| Compound | Symmetry | Case | Functional | Remark | Result |
|---|---|---|---|---|---|
| 4H-SiC | P63mc | vacancy of C next to interstitial H, on the quasi-cubic site of C, net spin 0 μB at charge +1 and 1 μB at charge 0 | HSE06 hybrid DFT | such energies were too low in their lab check | vertical emission energy if radiative (electron capture at charge +1) 0.75 eV; vertical photoionization energy (electron release from charge 0) 1.62 eV; vertical emission energy if radiative (hole capture at charge 0) 1.52 eV; vertical photoionization energy (hole release from charge +1) 2.39 eV |
| monoclinic ZrO2 | P21/c | vanadium (V, which isn't a vacancy) on Zr's site, net spin 0 μB at charge +1 and 1 μB at charge 0 | DD-r2SCAN | such values missed their lab check | vertical emission energy if radiative (electron capture at charge +1) 2.70 eV; vertical photoionization energy (electron release from charge 0) 5.07 eV |
| ordered Hf0.5Zr0.5O2 | Pc | H_{i}-C_{O}, O position, neighbour shell 1 Hf + 2 Zr averaging 2.11 Å, spin moment 0 μB at q = +3, 1 μB at q = +2, metastable at q = +2 | HSE06 hybrid DFT | it has rearranged away from the named sites; one charge is never the lowest (negative U); the host also self-traps holes; such energies were too low in their lab check | vertical emission energy if radiative (hole capture at charge +2) 0.47 eV; vertical photoionization energy (hole release from charge +3) 5.40 eV |